r2SCAN run on Cd8Ag5Pd3 in P4/mmm finished: solar absorptance αs (flat surface) = 19 %, plasmonic FOM (−Re ε/Im ε) at 633 nm = 3.28, reflectance R at λ = 633 nm = 85 %, visible light transmission (VLT) at 10 nm film thickness = 49 %, variation of reflectance R with polarisation at 633 nm = 4 points, plasma frequency anisotropy ωp,mid/ωp,max along the principal axes = 1
r2SCAN run on AgSr2Si3 in Fmmm finished: solar absorptance αs (flat surface) = 60 %, plasmonic FOM (−Re ε/Im ε) at 300 nm = 0.14, reflectance R at λ = 300 nm = 46 %, visible light transmission (VLT) at 10 nm film thickness = 31 %
r2SCAN run on SrCa2Tl3 in P4/mmm finished: solar absorptance αs (flat surface) = 27 %, plasmonic FOM (−Re ε/Im ε) at 250 nm = 0.24, reflectance R at λ = 250 nm = 39 %, visible light transmission (VLT) at 10 nm film thickness = 51 %
r2SCAN run on Cd2MgLi in Fm-3m finished: solar absorptance αs (flat surface) = 17 %, plasmonic FOM (−Re ε/Im ε) at 250 nm = 2.34, reflectance R at λ = 250 nm = 73 %, visible light transmission (VLT) at 10 nm film thickness = 21 %, variation of reflectance R with polarisation at 250 nm = 0 points, plasma frequency anisotropy ωp,mid/ωp,max along the principal axes = 1
r2SCAN run on CuZrSb in P6_3/mmc finished: solar absorptance αs (flat surface) = 47 %, plasmonic FOM (−Re ε/Im ε) at 555 nm = 0.00, reflectance R at λ = 555 nm = 50 %, visible light transmission (VLT) at 10 nm film thickness = 23 %, variation of reflectance R with polarisation at 555 nm = 0 points
r2SCAN run on PtSr2 in Pnma finished: solar absorptance αs (flat surface) = 45 %, plasmonic FOM (−Re ε/Im ε) at 633 nm = 0.68, reflectance R at λ = 633 nm = 61 %, visible light transmission (VLT) at 10 nm film thickness = 49 %
r2SCAN run on AlPd2Li2 in R-3m finished: solar absorptance αs (flat surface) = 29 %, plasmonic FOM (−Re ε/Im ε) at 350 nm = 0.51, reflectance R at λ = 350 nm = 47 %, visible light transmission (VLT) at 10 nm film thickness = 36 %, variation of reflectance R with polarisation at 350 nm = 3 points, plasma frequency anisotropy ωp,mid/ωp,max along the principal axes = 1
r²SCAN+rVV10 run on Ti2PbC in P63/mmc finished: solar absorptance αs (flat surface) = 46 %, plasmonic FOM (−Re ε/Im ε) at 633 nm = 0.00, reflectance R at λ = 633 nm = 50 %, visible light transmission (VLT) at 10 nm film thickness = 27 %, variation of reflectance R with polarisation at 633 nm = 19 points
r2SCAN run on Cu2BaSb2 in P4/nmm finished: solar absorptance αs (flat surface) = 50 %, plasmonic FOM (−Re ε/Im ε) at 555 nm = 0.00, reflectance R at λ = 555 nm = 34 %, visible light transmission (VLT) at 10 nm film thickness = 34 %, variation of reflectance R with polarisation at 555 nm = 9 points
r2SCAN run on BiIrMg in F-43m finished: solar absorptance αs (flat surface) = 41 %, plasmonic FOM (−Re ε/Im ε) at 633 nm = 0.22, reflectance R at λ = 633 nm = 54 %, visible light transmission (VLT) at 10 nm film thickness = 32 %, variation of reflectance R with polarisation at 633 nm = 0 points, plasma frequency anisotropy ωp,mid/ωp,max along the principal axes = 1
r²SCAN+rVV10 run on Bi5Hg2Li5 in P4mm finished: solar absorptance αs (flat surface) = 18 %, plasmonic FOM (−Re ε/Im ε) at 633 nm = 1.63, reflectance R at λ = 633 nm = 83 %, visible light transmission (VLT) at 10 nm film thickness = 28 %, variation of reflectance R with polarisation at 633 nm = 14 points
r2SCAN run on NiSiTe in F-43m finished: solar absorptance αs (flat surface) = 35 %, plasmonic FOM (−Re ε/Im ε) at 633 nm = 0.36, reflectance R at λ = 633 nm = 68 %, visible light transmission (VLT) at 10 nm film thickness = 17 %, variation of reflectance R with polarisation at 633 nm = 0 points, imaginary part of the interband dielectric function averaged over 800–2500 nm = 71.5
r2SCAN run on Al4YB in P6/mmm finished: solar absorptance αs (flat surface) = 33 %, plasmonic FOM (−Re ε/Im ε) at 250 nm = 0.97, reflectance R at λ = 250 nm = 64 %, visible light transmission (VLT) at 10 nm film thickness = 20 %
r2SCAN run on Sr2MgAl3 in R-3m finished: solar absorptance αs (flat surface) = 35 %, plasmonic FOM (−Re ε/Im ε) at 555 nm = 0.54, reflectance R at λ = 555 nm = 60 %, visible light transmission (VLT) at 10 nm film thickness = 31 %, variation of reflectance R with polarisation at 555 nm = 4 points, plasma frequency anisotropy ωp,mid/ωp,max along the principal axes = 1
r2SCAN run on AlRhSi in Pnma finished: solar absorptance αs (flat surface) = 51 %, plasmonic FOM (−Re ε/Im ε) at 633 nm = 0.00, reflectance R at λ = 633 nm = 41 %, visible light transmission (VLT) at 10 nm film thickness = 31 %, variation of reflectance R with polarisation at 633 nm = 11 points, imaginary part of the interband dielectric function averaged over 800–2500 nm = 25.1
r2SCAN run on Pt2Li3Sb2 in P-4m2 finished: solar absorptance αs (flat surface) = 28 %, plasmonic FOM (−Re ε/Im ε) at 633 nm = 3.30, reflectance R at λ = 633 nm = 83 %, visible light transmission (VLT) at 10 nm film thickness = 73 %, variation of reflectance R with polarisation at 633 nm = 1 points, plasma frequency anisotropy ωp,mid/ωp,max along the principal axes = 1
r2SCAN run on TiTeSe in P-3m1 finished: solar absorptance αs (flat surface) = 60 %, visible light transmission (VLT) at 200 nm film thickness = 0.0 %
r2SCAN run on Mg3Pt3SnGe2 in I-4m2 finished: solar absorptance αs (flat surface) = 24 %, plasmonic FOM (−Re ε/Im ε) at 633 nm = 2.65, reflectance R at λ = 633 nm = 84 %, visible light transmission (VLT) at 10 nm film thickness = 58 %
r²SCAN+rVV10 run on SnTe in Pm-3m finished: solar absorptance αs (flat surface) = 37 %, plasmonic FOM (−Re ε/Im ε) at 633 nm = 0.00, reflectance R at λ = 633 nm = 45 %, visible light transmission (VLT) at 10 nm film thickness = 14 %, variation of reflectance R with polarisation at 633 nm = 0 points
r2SCAN run on TlLi2Ge in Fm-3m finished: solar absorptance αs (flat surface) = 15 %, plasmonic FOM (−Re ε/Im ε) at 633 nm = 2.26, reflectance R at λ = 633 nm = 87 %, visible light transmission (VLT) at 10 nm film thickness = 24 %, variation of reflectance R with polarisation at 633 nm = 0 points, plasma frequency anisotropy ωp,mid/ωp,max along the principal axes = 1
r2SCAN run on SrPdSi in P213 finished: solar absorptance αs (flat surface) = 47 %, plasmonic FOM (−Re ε/Im ε) at 633 nm = 0.00, reflectance R at λ = 633 nm = 52 %, visible light transmission (VLT) at 10 nm film thickness = 25 %
r²SCAN+rVV10 run on NiAs-type IrTe finished: solar absorptance αs (flat surface) = 33 %, plasma frequency anisotropy ωp,mid/ωp,max along the principal axes = 0.79, mean absorption cross section per unit volume of a small sphere in water at wavelengths from 400 to 700 nm = 24.7 μm² per μm³
r2SCAN run on YNiAl2 in Cmcm finished: solar absorptance αs (flat surface) = 44 %, plasmonic FOM (−Re ε/Im ε) at 633 nm = 0.05, reflectance R at λ = 633 nm = 54 %, visible light transmission (VLT) at 10 nm film thickness = 24 %, variation of reflectance R with polarisation at 633 nm = 6 points, imaginary part of the interband dielectric function averaged over 800–2500 nm = 25.8
r²SCAN+rVV10 run on C49 HfSi2 finished: solar absorptance αs (flat surface) = 46 %, plasmonic FOM (−Re ε/Im ε) at 633 nm = 0.00, reflectance R at λ = 633 nm = 53 %, visible light transmission (VLT) at 10 nm film thickness = 18 %, variation of reflectance R with polarisation at 633 nm = 2 points, plasma frequency anisotropy ωp,mid/ωp,max along the principal axes = 0.91
r2SCAN run on Cd4Pd2MgCa2Na in P4/mbm finished: solar absorptance αs (flat surface) = 22 %, plasmonic FOM (−Re ε/Im ε) at 633 nm = 2.05, reflectance R at λ = 633 nm = 81 %, visible light transmission (VLT) at 10 nm film thickness = 46 %, variation of reflectance R with polarisation at 633 nm = 3 points, plasma frequency anisotropy ωp,mid/ωp,max along the principal axes = 0.92
r2SCAN run on ZnPdLu2 in Fm-3m finished: solar absorptance αs (flat surface) = 35 %, plasmonic FOM (−Re ε/Im ε) at 633 nm = 0.82, reflectance R at λ = 633 nm = 57 %, visible light transmission (VLT) at 10 nm film thickness = 52 %, variation of reflectance R with polarisation at 633 nm = 0 points, imaginary part of the interband dielectric function averaged over 800–2500 nm = 29.7
r2SCAN run on Ga2PdLi in Fm-3m finished: solar absorptance αs (flat surface) = 32 %, plasmonic FOM (−Re ε/Im ε) at 633 nm = 0.15, reflectance R at λ = 633 nm = 52 %, visible light transmission (VLT) at 10 nm film thickness = 24 %, variation of reflectance R with polarisation at 633 nm = 0 points, imaginary part of the interband dielectric function averaged over 800–2500 nm = 18.6
r2SCAN run on InZnLi in Pmma finished: solar absorptance αs (flat surface) = 29 %, plasmonic FOM (−Re ε/Im ε) at 250 nm = 2.35, reflectance R at λ = 250 nm = 77 %, visible light transmission (VLT) at 10 nm film thickness = 14 %, variation of reflectance R with polarisation at 250 nm = 5 points
r2SCAN run on orthorhombic PtSi in Pnma finished: solar absorptance αs (flat surface) = 52 %, plasmonic FOM (−Re ε/Im ε) at 633 nm = 0.00, reflectance R at λ = 633 nm = 40 %, visible light transmission (VLT) at 10 nm film thickness = 32 %, variation of reflectance R with polarisation at 633 nm = 5 points, imaginary part of the interband dielectric function averaged over 800–2500 nm = 12.8
r2SCAN run on Ga6Ba in Cmmm finished: solar absorptance αs (flat surface) = 24 %, plasmonic FOM (−Re ε/Im ε) at 633 nm = 0.81, reflectance R at λ = 633 nm = 76 %, visible light transmission (VLT) at 10 nm film thickness = 16 %, variation of reflectance R with polarisation at 633 nm = 18 points
r2SCAN run on HfSb in Cmcm finished: solar absorptance αs (flat surface) = 50 %, plasmonic FOM (−Re ε/Im ε) at 633 nm = 0.00, reflectance R at λ = 633 nm = 49 %, visible light transmission (VLT) at 10 nm film thickness = 24 %
r2SCAN run on Zr5Te4 in I4/m finished: solar absorptance αs (flat surface) = 50 %, plasmonic FOM (−Re ε/Im ε) at 800 nm = 0.18, reflectance R at λ = 800 nm = 55 %, visible light transmission (VLT) at 10 nm film thickness = 41 %